Simulation summary

GAM predicts that NbCu3Al2 (space group #194) has a density of states N(E) averaged over approximately EF ± 0.4 eV of 0.430 states/eV per atom.

rVV10 gives C3H6N10Te3 (space group P1) (at 2 GPa) a density of states N(E) averaged over approximately EF ± 0.4 eV of 0.150 states/eV per atom.

DFT-r2SCAN predicts that Ag2Zn5Al (space group Pbam) (+3% biaxial strain in the (010) plane) has a density of states N(E) averaged over approximately EF ± 0.4 eV of 0.281 states/eV per atom and a mean in-plane stress (negative in compression) of 3.751 GPa.

DFT-PBEsol predicts that CdPb7Te8 (space group R3m) (on the lattice of CdHg7Te8) has a density of states N(E) averaged over approximately EF ± 0.4 eV of 0.308 states/eV per atom.

vdW-DF-cx gives Ir3NiSi2 (space group #69) a density of states N(E) averaged over approximately EF ± 0.4 eV of 0.661 states/eV per atom.

AM05 gives Ti5PbSi2 (space group I4/mcm) a density of states N(E) averaged over approximately EF ± 0.4 eV of 1.165 states/eV per atom.

DFT-PBEsol gives Sr2Fe2O5 (space group #57) (+1.6% uniaxial strain along [010], other dimensions held) a density of states N(E) averaged over approximately EF ± 0.4 eV of 0.433 states/eV per atom, a spin polarization around the Fermi energy of -37.57 %, a largest atomic spin magnetic moment of 3.427 μB, an E_strained − E_unstrained of 1.408 meV per atom and a uniaxial normal stress (compression negative) of 2.236 GPa. When unstrained Sr2Fe2O5 (Pnma) is measured, the ordered moment is 4.5 μB (for Fe, 77 K).

r2SCAN+SOC predicts that L12 ScGa3 (space group Pm-3m) has a density of states N(E) averaged over approximately EF ± 0.4 eV of 0.354 states/eV per atom.

r2SCAN+SOC predicts that CuAuLi8 (space group #88) (+0.5% biaxial strain in the (001) plane) has a density of states N(E) averaged over approximately EF ± 0.4 eV of 0.340 states/eV per atom.

DFT-PBEsol predicts that Sn4Cd2S3Te3 (space group #156) (on the lattice of Sn4Ge2S3Te3) has a density of states N(E) averaged over approximately EF ± 0.4 eV of 0.167 states/eV per atom.

BEEF-vdW predicts that Ti7Ni6 (space group R-3m) (+1.5% biaxial strain in the (0001) plane, other dimensions held) has a density of states N(E) averaged over approximately EF ± 0.4 eV of 1.298 states/eV per atom.

PBEsol+SOC predicts that ZrMn6GaPb5 (space group #187) (remark: not the ground state) has a density of states N(E) averaged over approximately EF ± 0.4 eV of 0.938 states/eV per atom, a largest atomic spin magnetic moment of 3.339 μB and a maximum absolute site-resolved orbital moment m_orb of 0.028 μB.

optPBE-vdW predicts that Co6GaAl5 (space group #65) (+0.5% biaxial strain in the (001) plane) has a density of states N(E) averaged over approximately EF ± 0.4 eV of 0.524 states/eV per atom.

r2SCAN+rVV10 predicts that Zr3MoSe2Te6 (space group #10) has a density of states N(E) averaged over approximately EF ± 0.4 eV of 0.514 states/eV per atom.

DFT-PBEsol predicts that Ga2CrTeO8 (space group #65) (remark: doubtful: the cell isn't fully relaxed) has a density of states N(E) averaged over approximately EF ± 0.4 eV of 0.214 states/eV per atom, a spin polarization around the Fermi energy of 58.20 % and a largest atomic spin magnetic moment of 1.705 μB.

optB88-vdW gives MnPt9Au2 (space group P4/mmm) (+1.5% biaxial strain in the (100) plane) a density of states N(E) averaged over approximately EF ± 0.4 eV of 0.959 states/eV per atom, a spin polarization around the Fermi energy of 6.34 % and a largest atomic spin magnetic moment of 3.672 μB.

r2SCAN+D3(BJ) gives VSn4S10 (space group #164) a density of states N(E) averaged over approximately EF ± 0.4 eV of 0.185 states/eV per atom, a spin polarization around the Fermi energy of 87.37 % and a largest atomic spin magnetic moment of 1.417 μB.

DFT (LDA) predicts that W2FePt9 (space group #123) has a density of states N(E) averaged over approximately EF ± 0.4 eV of 1.093 states/eV per atom, a spin polarization around the Fermi energy of -31.70 % and a largest atomic spin magnetic moment of 2.962 μB.

MVS gives Ti3S5 (space group #15) (remark: doubtful: the average over energy may be far from the value at the Fermi level itself, and can even change the other way) a density of states N(E) averaged over approximately EF ± 0.4 eV of 0.650 states/eV per atom.

rMS-RPBEl gives Ti4Ru2NiAl9 (space group P4mm) a density of states N(E) averaged over approximately EF ± 0.4 eV of 0.662 states/eV per atom.

DFT-r2SCAN gives PdRu6Sn4 (space group #156) (at 3 GPa) a density of states N(E) averaged over approximately EF ± 0.4 eV of 0.698 states/eV per atom, a spin polarization around the Fermi energy of -10.61 % and a largest atomic spin magnetic moment of 1.495 μB.

N12 gives FePt4PdP (space group P4/mmm) a density of states N(E) averaged over approximately EF ± 0.4 eV of 0.623 states/eV per atom and a largest atomic spin magnetic moment of 3.212 μB.

DFT-HSE06 gives YInIr2O7 (space group #74) a density of states N(E) averaged over approximately EF ± 0.4 eV of 0.143 states/eV per atom.

MS2 predicts that W3GaC2 (space group P63/mmc) (at 4 GPa) has a density of states N(E) averaged over approximately EF ± 0.4 eV of 0.599 states/eV per atom.